1. Sb$_{3}$Se$_{4}$ (space group R$\bar{3}$m), (01$\bar{1}$2)-oriented surface, Se termination above Se and Sb: r2SCAN+rVV10 workfunction 4.45 eV
2. CrCuSe$_{2}$ (space group R3m), (10$\bar{1}$4)-oriented surface, a half-occupied layer of Cu termination above CrSe: r²SCAN workfunction 5.10 eV
3. CaPdPtGe2 (space group P4/nmm), (001) surface, ending in Ge over 2 Pd: r²SCAN workfunction 4.55 eV
4. ordered Hf$_{0.8}$Zr$_{0.2}$N (space group I4/m), (310)-oriented surface, Hf$_{4}$ZrN$_{5}$ termination above Hf$_{4}$ZrN$_{5}$: r²SCAN workfunction 2.15 eV